First-principles data

* entrance-channel complex of the gas-phase MoO$_{2}$Br$_{2}$ + SiH(NH$_{2}$)$_{3}$ → MoH(O)(OSi(NH$_{2}$)$_{3}$)Br$_{2}$ reaction, singlet; second reactant: a molecular model of a hydride on nitride; surface modeled: silicon nitride: r2SCAN-D4//ωB97X-D3(BJ) (remark: not checked against measurements) enthalpy at 298 K relative to the separated reactants -63.0 kJ/mol
* removal of one fluorine atom from an isolated TiF$_{3}$Cl molecule to leave TiF$_{2}$Cl: ωB97M-V//ωB97X-D3(BJ) (remark: not checked against measurements) bond dissociation energy at 0 K 5.43 eV